Simulation summary

HSE run on IrCoNi4Al6 (Fmm2), Si substituting for Al (next to 6 Al, 2 Co, 2 Ir and 4 Ni), 1 in 12 finished: average DOS within approximately ±0.4 eV of the Fermi level = 0.310 states/eV per atom